We ran LAK on r2SCAN geometries on an O atom (bonded to 3 Ga and 1 Zn at 1.84 to 2.27 Å) in amorphous InGaZnO4 of low density (5.24 g/cm³) (defect-free, quenched sample 6) (remark: such values missed their lab check; a learned potential made the glass) and found that its C_Q(¹⁷O) is -2.40 MHz.